cubic Y₂O₃, Ge substitutional on Y, charge 0, spin 1/2, on the Y site with 6 O at a mean 2.28 Å, about C3 symmetry, nucleus: Y with 6 O at 2.26 to 2.31 Å, 5.17 Å from the atom with the most spin, mean of 3 alike | r²SCAN on HSE06 geometries (remark: this charge is never the stable one; the isotropic part lacks core polarization) | isotropic ⁸⁹Y hyperfine coupling a: -0.66 MHz | axial ⁸⁹Y hyperfine coupling b (A∥ = a + 2b): -0.03 MHz